Calculated properties

We ran HISS on Nb2Ta3 (space group C2/m) and found that its calculated band gap Eg is 0.0 eV.
When VRuPtAu (space group Pmmm) (-1.5% biaxial strain in the (100) plane) is calculated with PBEsol+DMFT, the calculated band gap Eg is 0.0 eV.
When chalcostibite CuSbS2 (space group Pnma) is calculated with DD-RSH-CAM, the calculated band gap Eg is 1.7 eV. Experimentally, it has a band gap of 1.5 eV (direct, p-type).
When Ca2PF (space group Pmmn) (+3% biaxial strain in the (001) plane, other dimensions held) is calculated with r2SCANh, the calculated band gap Eg is 2.2 eV.
We ran HSE06 on LaAgSSe (space group R-3m) and found that its calculated band gap Eg is 2.5 eV.
When strontium dialuminate (space group C2/c) (+1% uniaxial strain along [010]) is calculated with DD-r2SCANH, the calculated band gap Eg is 7.7 eV. Experimentally, SrAl4O7 (C2/c) has an optical gap of 5.11 eV (powder, doped with 15% Dy3+, combustion synthesis, UV absorption).
We ran PBEsol+D3(BJ) on LaLuCu2O2Se2 (space group P4mm) (-0.8% uniaxial strain along [100]) and found that its calculated band gap Eg is 0.9 eV.
We ran MN12-SX on Ba2CdSeO6 (space group Fm-3m) and found that its calculated band gap Eg is 2.1 eV.
We ran r2SCANh on PbCdSe2 (space group R-3m) (-1% uniaxial strain along [0001]) and found that its calculated band gap Eg is 1.1 eV.
When TaNb2Te6H3 (space group Cm) is calculated with DSH, the calculated band gap Eg is 1.6 eV.
When ZrPb2S5Se (space group P3m1) is calculated with LDA (VWN), the calculated band gap Eg is 0.0 eV.
We ran HSE06 on SrZnCdF6 (space group P312) (+2% biaxial strain in the (0001) plane, other dimensions held) and found that its calculated band gap Eg is 6.4 eV.